Simulation summary

## Pb2Zn4Se4TeS [Cm]
DFT (r2SCAN) results
average of the 4 shortest interatomic distances from the Pb site: 3.022 Å

## MgCd2PbSSe3 [Pm]
hybrid DFT (HSE06) results
average of the 4 shortest interatomic distances from the Pb site: 2.856 Å

## Cd4Pb2Se3STe2 [C2]
hybrid DFT (HSE06) results
average of the 4 shortest interatomic distances from the Pb site: 3.010 Å

## HgPb2MgTe4 [Pm]
DFT (r2SCAN) results
average of the 4 shortest interatomic distances from the Pb site: 3.241 Å

## PbHgSeTe [Cm]
DFT (PBEsol) results
average of the 4 shortest interatomic distances from the Pb site: 3.088 Å

## PbZnNa2SeS3 [Cm]
DFT (r2SCAN) results
average of the 4 shortest interatomic distances from the Pb site: 2.555 Å

## Hg2Pb4Se2TeS3 [C2]
DFT (PBEsol) results
average of the 4 shortest interatomic distances from the Pb site: 2.987 Å

## Pb3Sn5Si2 [Cm]
DFT (r2SCAN) results
average of the 4 shortest interatomic distances from the Pb site: 2.888 Å

## BeZnPbTe3 [Cc]
hybrid DFT (HSE06) results
average of the 4 shortest interatomic distances from the Pb site: 3.132 Å

## PbSi2 [P2/m]
DFT (r2SCAN) results
average of the 4 shortest interatomic distances from the Pb site: 2.707 Å

## Pb2Ge2PAs3 [C2]
DFT (PBEsol) results
average of the 4 shortest interatomic distances from the Pb site: 2.985 Å